First-principles data

- cubic Ti₃TaC (Pm3̄m, No. 221): hybrid DFT (HSE06) calculated band gap 0.0 eV
- monoclinic AlGa₃O₄ (C2, No. 5): hybrid DFT (HSE06) calculated band gap 3.5 eV
- CO₂ phase I, at 2 gigapascals: GLLB-SC calculated band gap 11.4 eV
- rhombohedral CuAgS₂C₂O₆F₆ (R3, No. 146): r2SCAN+D3(BJ) calculated band gap 2.1 eV